Si0.5Ge0.5(100) passivated with OH on the Si end and H on the Ge end of every dimer, switching sides from one dimer to the next in the row, surface Si atom (bonded to 3 Ge, and to O of the adsorbate; 2.8 Å below the adsorbate-free surface's top heavy atom) beside reacted H2O2 (split into O (on Si), OH (on Si) and H2O (with OH from the slab, with no bond to the surface)), areal coverage of 0.82 per square nanometer by r2SCAN+rVV10 (remark: one random arrangement of the alloy; other products may be lower) -> minimum bond distance r_min(Si–Ge) 2.37 angstrom, largest bond length d(Si–Ge) 2.39 angstrom, silicon–oxygen bond distance to the adsorbate 1.67 angstrom